Simulation summary

lone Cu adatom on an Si-doped Cu(100) surface (1/4 of top-layer sites substituted) | transition-state theory on RPBE with r2SCAN+rVV10's prefactor (remark: not checked against measurements; the added element's arrangement is assumed; the prefactor is assumed, and may be tenfold off; only a scale, as the barrier is under 3 kT) | per-path rate constant for adatom exchange with a surface atom at 400 °C: 4.2e+11 s⁻¹
a single Mo adatom on Mo(110) with Ag in a quarter of its top layer | transition-state theory on PBEsol with r2SCAN+rVV10's prefactor (remark: not checked against measurements; the added element's arrangement is assumed; the prefactor is assumed, and may be tenfold off) | per-path rate constant for adatom exchange with a surface atom at 25 °C: 9.1e-14 s⁻¹ | per-path rate constant for adatom exchange with a surface atom at 100 °C: 1.5e-08 s⁻¹ | per-path rate constant for adatom exchange with a surface atom at 250 °C: 0.013 s⁻¹ | per-path rate constant for adatom exchange with a surface atom at 400 °C: 25 s⁻¹
single Mo adatom on the W_0.75Pb_0.25 top layer of W(110) | transition-state theory on PBEsol with r2SCAN+rVV10's prefactor (remark: not checked against measurements; the adatom is metastable, as it's lower once it enters or rearranges the surface; the added element's arrangement is assumed; the prefactor is assumed, and may be tenfold off) | per-path rate constant for adatom exchange with a surface atom at 25 °C: 3.5e-17 s⁻¹ | per-path rate constant for adatom exchange with a surface atom at 100 °C: 2.8e-11 s⁻¹ | per-path rate constant for adatom exchange with a surface atom at 250 °C: 0.00015 s⁻¹ | per-path rate constant for adatom exchange with a surface atom at 400 °C: 0.79 s⁻¹